DFT results

With rVV10, we obtain for a 2D form of MoSTe (No. 160) (2-layer) an energy of cleavage of 0.67 J/m².

Calculations on a 2D form of GeI2Y2 (No. 166) (3-layer) with PBE+D3(BJ) yield an energy of cleavage of 0.26 J/m².

With r²SCAN+D3(BJ), we obtain for a 2D form of Ga2SeTe (No. 186) (2-layer) an energy of cleavage of 0.27 J/m².

Calculations on a 2D form of S6ScTa (No. 6) (1L) with LDA yield an energy of cleavage of 0.30 J/m².

With rev-vdW-DF2, we obtain for a 2D form of α-SSn (No. 62) (1L) an energy of cleavage of 0.51 J/m².

With PET-OMat-S+D3(BJ) (machine-learned potential), we obtain for a 2D form of STeW (No. 12) (1L) an energy of cleavage of 0.54 J/m².

With PBE+D3(BJ), we obtain for a 2D form of NbSTe (No. 160) (4-layer) an energy of cleavage of 0.64 J/m².

Calculations on a 2D form of PbSe2SnTe (No. 160) (1L) with rev-vdW-DF2 yield an energy of cleavage of 0.42 J/m².

With PET-OMat-S+D3(BJ) (machine-learned potential), we obtain for a sheet of BiSbSe2Te (R3m) (3 layers) an energy of cleavage of 0.41 J/m².

With rev-vdW-DF2, we obtain for a 2D form of alpha-SeSn (3-layer) (remark: doubtful) an energy of cleavage of 0.48 J/m².

With PBE+D3(BJ), we obtain for a 2D form of GaInSSe (No. 156) (3-layer) an energy of cleavage of 0.37 J/m².

Calculations on a sheet of SiMoN2H4 (Amm2) (2 layers) with rev-vdW-DF2 yield an energy of cleavage of 0.25 J/m².

With PBE+D3(BJ), we obtain for a 2D form of GeS2 (No. 137) (4-layer) an energy of cleavage of 0.33 J/m².

Calculations on a 2D form of In6SSe3Te2 (No. 8) (2-layer) with MACE-MPA-0+D3(BJ) (machine-learned potential) yield an energy of cleavage of 0.28 J/m².

Calculations on a 2D form of S2SeZr (No. 6) (2-layer) with rev-vdW-DF2 yield an energy of cleavage of 0.31 J/m².

Calculations on a 2D form of MoReS4 (No. 8) (1L) with LDA yield an energy of cleavage of 0.36 J/m².

With PBE+D3(BJ), we obtain for a 2D form of epsilon-GaSe (3-layer) an energy of cleavage of 0.30 J/m².

With PET-OMat-S+D3(BJ) (machine-learned potential), we obtain for a 2D form of S3Sb2 (No. 12) (2-layer) an energy of cleavage of 0.30 J/m².

With LDA, we obtain for a sheet of α-GeSe (Pnma) (2 layers) (remark: doubtful) an energy of cleavage of 0.43 J/m².

Calculations on a sheet of ZrNCl (R-3m) (1 layer) with PET-OMAD-S+D3(BJ) (machine-learned potential) yield an energy of cleavage of 0.45 J/m².

Calculations on a 2D form of BiSSbTe2 (No. 160) (1L) with r²SCAN+rVV10 yield an energy of cleavage of 0.30 J/m².

With PBE+D3(BJ), we obtain for a 2D form of PtS2 (No. 164) (3-layer) an energy of cleavage of 0.62 J/m².

With LDA, we obtain for a 2D form of NTe2TiZr (No. 160) (1L) an energy of cleavage of 0.21 J/m².

With PBE+D3(BJ), we obtain for a 2D form of black As (2-layer) an energy of cleavage of 0.67 J/m².